PBEsol ΔSCF on r2SCAN+rVV10 geometries gives a surface Hf atom (bonded to 5 F and 2 O, and to O of the adsorbate; 1.0 Å below the adsorbate-free surface's top heavy atom) beside intact adsorbed SiMe3(OMe) on fluorinated monoclinic HfO2(-111), with 18.3 F per nm² (coverage 0.76 per nm²) (remark: its lab check passed, but had no case like this; the surface is metastable, as it has a lower form; a bond of the surface opens; less sure, as electrons probably drifted into a level that the hole pulls down; less sure for a transition metal in a compound) a ΔE_B(Hf 4f7/2) relative to the substrate line of 1.91 eV.